First-principles data

Pt at an interstitial site (Ptᵢ) in cubic La₂O₃ (Ia-3) was studied in r²SCAN with HSE06 band edges (remark: a lower state may be missing; a further charge may be stable), where its highest stable charge equals 4 e.
a 6-atom Ni cluster on bare RuO2(110) was studied in DFT-PBEsol (remark: the slab's magnetism may be an artefact; the same calculation in r2SCAN+rVV10 missed its lab check; reactions weren't searched for, so a lower one may exist), where its energy of a form that breaks surface bonds, relative to the lowest intact form equals -0.55 eV.
Within r²SCAN+rVV10, a shorted capacitor of wurtzite Al0.67Sc0.33N (0001) between Ru(0001) electrodes (8 cation planes thick, ordered alloy with zigzag chains of the rarer cation, hcp Ru strained to fit the film, abrupt single-domain model, with 1 N added for each outermost cation at its top interface, polarized toward the top interface, planes counted from the interface that the polarization points away from) (remark: not checked against measurements) is found to have a mean cation Bader charge in cation plane 7 of 2.23 e and a mean cation Bader charge in cation plane 8 of 2.24 e.
La diffusing by the vacancy mechanism in tantalum nitride (TaN) (P-6m2) (on Ta's site, paired with a vacancy of Ta) was studied in PBEsol on r²SCAN geometries (remark: not checked against measurements; a structure wasn't relaxed in its final electronic state; activation energies built on it missed their lab check), where its migration barrier (within the (001) plane) equals 4.43 eV, its upper bound on the migration barrier (in all three dimensions) equals 4.52 eV and its top of the highest hop in which the guest moves (above the lowest guest-vacancy pair) equals 1.31 eV.
Within r²SCAN+rVV10, the reaction N-H* + Ga(NMe2)3 → N-Ga(NMe2)2* + HNMe2 (first ligand exchange) on GaN(10-10) passivated with NH₂ on Ga and H on N, one on each top-layer atom (0.99 nm² cell) is found to have a Bader charge of the reacting H atom at the transition state of 0.48 e and a Bader charge of the reacting Ga atom at the transition state of 1.74 e.
Within DFT-r2SCAN, an O atom (bonded to 1 In and 2 Ga; 2.34 Å from the defect) at an O vacancy with one H 2.9 Å away (charge -1; as H on metal; the missing O was bonded to 1 In and 2 Ga; the metals nearest to the vacant site are Ga at 1.4 Å, Ga at 1.6 Å, In at 2.2 Å, Ga at 2.8 Å and Ga at 3.5 Å) in amorphous oxide with a metal composition of In:Ga:Zn = 2:3:1 (remark: not checked against measurements; a learned potential made the glass; metals trap two of the electrons, and in HSE06 such forms are almost never as stable as charge +1; without the cell's charged background, about 0.2 eV higher per unit of positive charge; with the core hole its sign may differ) is found to have an initial-state O 1s binding-energy shift (relative to its element's mean in the defect-free film) of -0.19 eV and an initial-state O 1s binding-energy shift (relative to the same atom without the defect) of -0.47 eV.
Within DFT-HSE06, a complex of Mg on the Hf site and Ta on the Hf site (Mg_Hf–Ta_Hf) in o-HfO₂ (Pca2₁) (charge -2, spin 1/2, about C1 symmetry, nucleus: Hf with 7 O at 2.04 to 2.23 Å, 3.45 Å from the atom with the most spin) (remark: hardly checked against measurements for such a metal; the electron may be partly the host's own; the isotropic part lacks core polarization) is found to have an isotropic ¹⁷⁷Hf hyperfine coupling a of 21.3 MHz and an axial ¹⁷⁷Hf hyperfine coupling b (A∥ = a + 2b) of -0.45 MHz.
A complex of Fe on the Ga site and Zn on the Ga site (Fe_Ga–Zn_Ga) in β-Ga₂O₃ (C2/m) (charge 0, spin 2, on the Ga site with 4 O at a mean 1.84 Å and the Ga site with 6 O at a mean 2.00 Å, about C1 symmetry, nucleus: Ga with 6 O at 1.92 to 2.06 Å, 3.07 Å from the atom with the most spin) was studied in DD-PBE0 on HSE06 geometries (remark: the isotropic part lacks core polarization), where its isotropic ⁶⁹Ga hyperfine coupling a equals 10.3 MHz and its axial ⁶⁹Ga hyperfine coupling b (A∥ = a + 2b) equals 1.12 MHz.
Within transition-state theory on PBEsol with r²SCAN+rVV10's prefactor, one adsorbed cobalt atom at a step with a triangular microfacet (B type) on the (111) surface of silver (remark: the same calculation in r2SCAN+rVV10 missed its lab check on barriers; the prefactor is assumed, and may be tenfold off; only a scale, as the barrier is under 3 kT) is found to have a rate per path of descending the step by exchange (100 °C) of 1.5e+11 s⁻¹, a rate per path of descending the step by exchange (250 °C) of 3.2e+11 s⁻¹ and a rate per path of descending the step by exchange (400 °C) of 4.8e+11 s⁻¹.
Within DD-PBE0 on HSE06 geometries, C on O's site next to Cl on O's site in monoclinic ZrO2 (P21/c) (charge -2, spin 1/2, on the O site with 4 Zr at a mean 2.21 Å and the O site with 3 Zr at a mean 2.09 Å, about C1 symmetry, nucleus: Zr with 7 O at 2.06 to 2.28 Å, 3.11 Å from the atom with the most spin) (remark: not checked against measurements; the sign means little, as η is near 1) is found to have a quadrupole coupling eQVzz/h of ⁹¹Zr of 7.31 MHz.
Within DD-PBE0 on HSE06 geometries, a complex of Hf on the Al site and the O vacancy (Hf_Al–V_O) in α-Al₂O₃ (charge 0, spin 1/2, about C1 symmetry, nucleus: O with 3 Al at 1.83 to 1.96 Å and 1 Hf at 2.14 Å, 2.14 Å from the atom with the most spin) is found to have an isotropic ¹⁷O hyperfine coupling a of -11.4 MHz, an axial ¹⁷O hyperfine coupling b (A∥ = a + 2b) of -6.37 MHz, a quadrupole coupling eQVzz/h of ¹⁷O of 2.65 MHz and a net spin on the atom (in its Voronoi cell) of 0.051 electrons.
A native C interstitial (Cᵢ) in 3C-SiC (3C polytype, charge 0, D2d symmetry, atom: the defect's C, with 1 C and 2 Si as neighbours) was studied in DFT-r2SCAN (remark: the ground state's spin is unsure), where its on-site force constant (stiffest axis, with all other atoms held) equals 50.3 eV/Å², its on-site force constant (middle axis, with all other atoms held) equals 37.9 eV/Å² and its on-site force constant (softest axis, with all other atoms held) equals 4.74 eV/Å².
Within PBE0-D3(BJ)//ωB97X-D3(BJ), a ligand-exchange intermediate for Rh(CH₂CHCH₂)₃(g) + TiCl₄(g) → Rh(CH₂CHCH₂)₂Cl(g) + Ti(CH₂CHCH₂)Cl₃(g) (singlet, with both the old and the new bonds) (remark: not checked against measurements) is found to have an enthalpy at 298 K relative to the separated reactants of -0.8 kJ/mol.
Ta diffusing by the vacancy mechanism in niobium carbide (NbC) (Fm-3m) (on Nb's site, paired with a vacancy of Nb) was studied in DFT-r2SCAN, where its Bader charge of Ta (at the transition state) equals 1.92 e, its magnetic moment of Ta (at the transition state) equals 0 μB, its relaxation volume (at the transition state) equals 5.1 Å³ and its shortest Ta-C distance (at the transition state) equals 1.98 Å.
Within rev-vdW-DF2, the reaction Ru(CO)4* → Ru(CO)3* + CO* on Ru/Si-terminated CsCl-type RuSi(110) precovered with 5.1 Cl per nm² (0.97 nm² cell) (remark: this method missed its lab check on clean surfaces' barriers; the layer rearranges into a higher form than its reference, and a lower one may exist; the barrier may be too high, as the path starts above the reactants' lowest state; the saddle has no imaginary mode on a rigid slab) is found to have an activation barrier from the adsorbed reactant of 0.73 eV.
O-vacancy defect near the interface of an amorphous La₂O₃ film on amorphous SiO₂ (2.9 Å into the amorphous La2O3 from interface 2, at a site bonded to 4 La, Fermi level at the VBM of amorphous La2O3, against O2 molecules) was studied in DFT-r2SCAN (remark: one site in one model; includes a wider rearrangement of the stack; not converged with the cell's size; a lower structure may be missing; not checked against measurements), where its formation energy (charge +2) equals -0.45 eV.